Al2AsSb (#123), +1.2% [110] uniaxial strain | GGA-PBEsol | lowest optical phonon at the zone centre (negative if imaginary) -66.60 cm⁻¹
CoLaO6Po (#149), under biaxial strain of +4.5% in the (0001) plane, other dimensions fixed | GGA-PBEsol | lowest optical phonon at the zone centre (negative if imaginary) 92.92 cm⁻¹
AlCoLiV (#216), -1.2% (001) biaxial strain | r²SCAN | lowest optical phonon at the zone centre (negative if imaginary) 241.4 cm⁻¹
Al5IrTi (#123) | HISS | lowest optical phonon at the zone centre (negative if imaginary) 143.6 cm⁻¹
AgLiSc2Te4 (#82) | GGA-PBEsol | lowest optical phonon at the zone centre (negative if imaginary) 28.12 cm⁻¹ | mean electronic relative permittivity 7.373 | long-wavelength refractive index (mean over directions) 2.715 | birefringence (extraordinary less ordinary index) -0.020
FrRbAg2Te2 (P-3m1), +1.12% shear strain between [11-20] and [1-100] | HISS | lowest optical phonon at the zone centre (negative if imaginary) 33.76 cm⁻¹
C3S2 (#64), at 1 gigapascals | optPBE-vdW | lowest optical phonon at the zone centre (negative if imaginary) 30.60 cm⁻¹
wurtzite AlP, +0.8% (0001) biaxial strain | GGA-PBEsol | lowest optical phonon at the zone centre (negative if imaginary) 100.2 cm⁻¹ | mean lattice thermal conductivity at 300 K 74.44 W/(m K) | lattice thermal conductivity across the c axis at 300 K 75.08 W/(m K) | lattice thermal conductivity along the c axis at 300 K 73.16 W/(m K) | mean lattice thermal conductivity at 300 K with a single isotope of each element 74.44 W/(m K) [lab value: unstrained AlP (F-43m): thermal conductivity 0.9 W/(cm K) (300 K); unstrained AlP (zincblende, F-43m): thermal conductivity 0.9 W/(cm K)]
Br5InK2 (#5) | CAM-B3LYP+SOC | lowest optical phonon at the zone centre (negative if imaginary) 30.69 cm⁻¹
MnFeZn4 (P4/mmm), -0.8% uniaxial strain along [100] | PET-OMat-S (machine-learned potential) | lowest optical phonon at the zone centre (negative if imaginary) 64.82 cm⁻¹
BaMgSb (#139) | HSE | lowest optical phonon at the zone centre (negative if imaginary) 53.09 cm⁻¹
orthorhombic PdTi martensite, applied [001]–[100] shear of +2.25% | r²SCAN | lowest optical phonon at the zone centre (negative if imaginary) 78.72 cm⁻¹
CdPb3Se2Te2 (#160) | HSE | lowest optical phonon at the zone centre (negative if imaginary) 27.83 cm⁻¹
O3PbSn (#148), lattice parameters set to CdSnO3 values | PET-OMAD-S (machine-learned potential) | lowest optical phonon at the zone centre (negative if imaginary) 102.2 cm⁻¹
LaO8V2Y (#119), at 6 gigapascals | r²SCAN | lowest optical phonon at the zone centre (negative if imaginary) -30.17 cm⁻¹ | mean electronic relative permittivity 4.035 | long-wavelength refractive index (mean over directions) 2.009 | birefringence (extraordinary less ordinary index) 0.184
RaSe3Sr2 (#164), +1% (11-20) biaxial strain | r²SCAN | lowest optical phonon at the zone centre (negative if imaginary) 55.71 cm⁻¹ | mean electronic relative permittivity 4.691 | long-wavelength refractive index (mean over directions) 2.166
Zr4RhGa (I422) | GGA-PBEsol | lowest optical phonon at the zone centre (negative if imaginary) 76.29 cm⁻¹ | resistivity from phonons at 300 K (in the basal plane) 109.6 μΩ cm | resistivity from phonons at 300 K (along c) 39.75 μΩ cm | electron-phonon coupling constant λ 0.586 | electrons' mean free path at 300 K 2.427 nm
AlInO6Y2 (#8), -2% (100) biaxial strain | HSE | lowest optical phonon at the zone centre (negative if imaginary) 90.33 cm⁻¹
AlAsO4 (F-43m) | GGA-PBEsol | lowest optical phonon at the zone centre (negative if imaginary) -122.2 cm⁻¹
Fe6SbSi (#123) | PET-OMat-S (machine-learned potential) | lowest optical phonon at the zone centre (negative if imaginary) 128.0 cm⁻¹
In2O3 (Pbcn), +3% biaxial strain in the (010) plane | r²SCAN | lowest optical phonon at the zone centre (negative if imaginary) 91.66 cm⁻¹
Al2GaInN4 (#166) | r²SCAN | lowest optical phonon at the zone centre (negative if imaginary) 119.9 cm⁻¹ | mean lattice thermal conductivity at 300 K 10.67 W/(m K) | lattice thermal conductivity across the c axis at 300 K 11.84 W/(m K) | lattice thermal conductivity along the c axis at 300 K 8.321 W/(m K) | mean lattice thermal conductivity at 300 K with a single isotope of each element 10.70 W/(m K)
V6WSn (Pm-3) | PET-OMat-S (machine-learned potential) | lowest optical phonon at the zone centre (negative if imaginary) 96.19 cm⁻¹
LaNb2Ru3 (#123), +0.8% (100) biaxial strain | HSE | lowest optical phonon at the zone centre (negative if imaginary) 61.20 cm⁻¹